Compound	Symmetry	Case	Functional	Remark	Result
titanium nitride	-	-	SCAN	-	average DOS within approximately ±0.2 eV of the Fermi level 0.405 states/eV per atom
HfCaAs₂	R3̄m, rhombohedral	biaxial ε_∥ = +1%, (0001) plane	RPBE	-	average DOS within approximately ±0.2 eV of the Fermi level 0.148 states/eV per atom
MnVSb2Br2	Pm	-	DFT-PBEsol	doubtful	average DOS within approximately ±0.2 eV of the Fermi level 0.350 states/eV per atom; spin polarization P close to the Fermi level 19.54 %
AlFeLa₂O₆	P4/mmm, tetragonal	-	DFT-PBEsol	-	average DOS within approximately ±0.2 eV of the Fermi level 0.259 states/eV per atom; spin polarization P close to the Fermi level -58.04 %; maximum site-projected spin moment 2.201 Bohr magnetons
SiSn	Pm3̄m, cubic	-	DFT-PBEsol	-	average DOS within approximately ±0.2 eV of the Fermi level 0.559 states/eV per atom; average Fermi velocity 13.57 10⁵ m/s
Ga₄AsSb₃	P4̄3m, cubic	-	LDA+SOC	doubtful	average DOS within approximately ±0.2 eV of the Fermi level 0.031 states/eV per atom
W₂GeSi₃	Amm2, orthorhombic	under uniaxial strain of +1% in the [100] direction	DFT-PBE	doubtful: the k-mesh, or the interpolation on it, may be too coarse	average DOS within approximately ±0.2 eV of the Fermi level 0.126 states/eV per atom
SbNbTe₄	P6̄m2, hexagonal	pressurized to 1 GPa	PBE+D3(BJ)	-	average DOS within approximately ±0.2 eV of the Fermi level 0.866 states/eV per atom
TiHfB₂	Pmc2₁, orthorhombic	under uniaxial strain of +2% in the [100] direction	DFT-PBEsol	-	average DOS within approximately ±0.2 eV of the Fermi level 0.502 states/eV per atom; elastic strain energy 6.618 meV atom⁻¹; uniaxial stress (+ tensile, − compressive) 9.063 GPa
CoIr₂Ru₃	P3̄m1, trigonal	under uniaxial strain of -1.5% in the [0001] direction	DFT (r2SCAN)	-	average DOS within approximately ±0.2 eV of the Fermi level 0.972 states/eV per atom; spin polarization P close to the Fermi level -7.60 %; maximum site-projected spin moment 1.861 Bohr magnetons
LaCuPS	P4/nmm	-	DFT (r2SCAN)	-	average DOS within approximately ±0.2 eV of the Fermi level 0.216 states/eV per atom
Ti₂FeLaO₆	I4̄2m, tetragonal	-	PBE+U	-	average DOS within approximately ±0.2 eV of the Fermi level 0.379 states/eV per atom; spin polarization P close to the Fermi level -11.05 %; maximum site-projected spin moment 3.622 Bohr magnetons
Nb₂SnPbO₆	P4/mmm, tetragonal	-	PW91	-	average DOS within approximately ±0.2 eV of the Fermi level 0.414 states/eV per atom
fluorite-type CoSi2	Fm-3m	-	DFT (LDA)	-	average DOS within approximately ±0.2 eV of the Fermi level 0.330 states/eV per atom; average Fermi velocity 7.675 10⁵ m/s
W3Mo2	Fmmm	-3.6% biaxial strain in the (100) plane, other dimensions held	DFT-PBEsol	-	average DOS within approximately ±0.2 eV of the Fermi level 0.499 states/eV per atom; elastic strain energy 101.8 meV atom⁻¹; avg. in-plane stress (+ = tension) -31.02 GPa
PbHgTe₂	P4/mmm, tetragonal	-	DFT-PBEsol	-	average DOS within approximately ±0.2 eV of the Fermi level 0.378 states/eV per atom; average Fermi velocity 5.784 10⁵ m/s; Voigt–Reuss–Hill shear modulus 18.19 GPa; modulus of elasticity (Hill average) 48.45 GPa; c11 72.98 GPa; c12 47.36 GPa
AuBiH4	Cmmm	-	DFT (LDA)	-	average DOS within approximately ±0.2 eV of the Fermi level 0.250 states/eV per atom
SrGe₂Si₂	P3̄m1, trigonal	-	PBE+D3	-	average DOS within approximately ±0.2 eV of the Fermi level 0.233 states/eV per atom
AlB₃N₃As	P3m1, trigonal	pressurized to 1 GPa	revPBE+D3(BJ)	-	average DOS within approximately ±0.2 eV of the Fermi level 0.211 states/eV per atom
CuPtCo₂	Cm, monoclinic	-	BLYP	-	average DOS within approximately ±0.2 eV of the Fermi level 1.129 states/eV per atom; average Fermi velocity 2.558 10⁵ m/s; spin polarization P close to the Fermi level -68.21 %; maximum site-projected spin moment 1.705 Bohr magnetons
copper	-	biaxial ε_∥ = -1.5%, (110) plane	DFT-PBEsol	-	average DOS within approximately ±0.2 eV of the Fermi level 0.306 states/eV per atom; average Fermi velocity 10.74 10⁵ m/s
Ti₂SiGe	Pmmm, orthorhombic	-	DFT (r2SCAN)	-	average DOS within approximately ±0.2 eV of the Fermi level 0.535 states/eV per atom
Co₂Fe₂N	P4/mmm, tetragonal	(001) biaxial strain, ε_∥ = -3.6%, ε_⊥ = 0	LAK	-	average DOS within approximately ±0.2 eV of the Fermi level 0.606 states/eV per atom; spin polarization P close to the Fermi level -71.95 %; maximum site-projected spin moment 2.781 Bohr magnetons
NbZrO₄	P4/mmm, tetragonal	-	DFT-PBE	-	average DOS within approximately ±0.2 eV of the Fermi level 0.721 states/eV per atom
CoRh	R3̄m, rhombohedral	pressurized to 3 GPa	DFT-PBEsol	-	average DOS within approximately ±0.2 eV of the Fermi level 1.495 states/eV per atom; average Fermi velocity 3.632 10⁵ m/s; spin polarization P close to the Fermi level -17.26 %; maximum site-projected spin moment 1.770 Bohr magnetons
Ni₄SiGe₃	Cm, monoclinic	-	DFT-PBEsol	-	average DOS within approximately ±0.2 eV of the Fermi level 0.364 states/eV per atom
NbW3	P4/mmm	-	DFT-PBEsol	-	average DOS within approximately ±0.2 eV of the Fermi level 0.378 states/eV per atom; average Fermi velocity 8.031 10⁵ m/s
Ga₃NPSb	P3m1, trigonal	-	LAK	-	average DOS within approximately ±0.2 eV of the Fermi level 0.149 states/eV per atom
WNbS₄	P6̄m2, hexagonal	fixed NbWSe₄ cell	DFT-PBE	-	average DOS within approximately ±0.2 eV of the Fermi level 0.510 states/eV per atom
NiRuGeSi	P4mm, tetragonal	-	revTPSS	-	average DOS within approximately ±0.2 eV of the Fermi level 0.354 states/eV per atom; average Fermi velocity 4.798 10⁵ m/s
1T-platinum diselenide	P3̄m1, trigonal	biaxial ε_∥ = -3%, (0001) plane	PBE+D3(BJ)	-	average DOS within approximately ±0.2 eV of the Fermi level 0.240 states/eV per atom; elastic strain energy 21.93 meV atom⁻¹; avg. in-plane stress (+ = tension) -5.897 GPa
RbW2O6	Fm-3m	+3% biaxial strain in the (001) plane	DFT-PBE	-	average DOS within approximately ±0.2 eV of the Fermi level 0.159 states/eV per atom